TPSS gives TaCu$_{5}$ (No. 123) a density of electronic states g(E) within roughly 0.2 eV on either side of the Fermi level of 0.503 states/eV per atom.

LDA gives Ba$_{2}$CdO$_{3}$ (No. 139) a computed min. direct gap of 1.866 eV.

HSE06 predicts that Ru2In3Pb (Pmma) has a density of electronic states g(E) within roughly 0.4 eV on either side of the Fermi level of 0.441 states/eV per atom.

HSE06 predicts that Sn$_{3}$STe$_{2}$ (No. 8) has a formation enthalpy of -0.3 eV/atom.

PBEsol+DMFT gives NiGe$_{2}$SeTe$_{2}$ (No. 139) (using the SnGe$_{2}$SeTe$_{2}$ cell parameters) a largest screened d-shell local moment in the paramagnetic phase of 0.848 μ_B, a largest equal-time local magnetic moment of any d shell of 1.083 μ_B and a quasiparticle mass enhancement factor m*/m$_{b}$ of 3.391.

PBE0 gives MnGaNO (No. 29) (remark: not the ground state; doubtful) a refractive index n (λ = 589 nm) of 2.125.

PBEsol predicts that Ba$_{3}$AlO$_{4}$F (No. 140) has a computed min. direct gap of 3.985 eV.

Experimentally, unstrained Ga2Se3 (β, Cc) has a band gap of 1.98 eV (300 K, electrical). HSE06 predicts that beta-gallium sesquiselenide (+1% strain applied along the [001] axis) has a computed min. direct gap of 2.114 eV.

evGW0@r²SCAN gives Pb$_{2}$Al$_{2}$O$_{5}$ (No. 71) a computed min. direct gap of 4.054 eV.

r²SCAN+rVV10 gives Ta$_{4}$CoW$_{5}$ (No. 123) (using the Ta$_{4}$NbW$_{5}$ cell parameters) a density of electronic states g(E) within roughly 0.2 eV on either side of the Fermi level of 0.538 states/eV per atom, a spin polarisation near the Fermi level of 6.83 % and a largest local spin magnetic moment μ$_{spin}$ of 1.848 μ_B.

MEAM (force field) gives Fe$_{9}$Co$_{2}$Mn (No. 123) a C44 of 129.1 GPa, a polycrystalline Poisson's ratio ν (Hill average) of 0.313, a longitudinal sound velocity v$_{l}$ (polycrystalline) of 6.027 km s⁻¹, a speed of sound (shear waves, polycrystal) of 3.143 km s⁻¹ and a Debye temperature (elastic) of 461.1 K.

MACE-MPA-0 (machine-learned potential) gives In3Al2N2Sb3 (R3m) a volume per atom of 25 Å^3/atom.